Ni$_{3}$Rh$_{4}$Ir (C2/m) | DFT-r2SCAN | logarithmic volume derivative of the magnetic moment 2.36 | K 250 GPa
La$_{2}$Ir$_{4}$CuSi$_{3}$ (P$\bar{4}$m2) | DFT-r2SCAN | Cu NQCC (absolute value) 5.64 MHz | highest Cu NQR frequency 2.82 MHz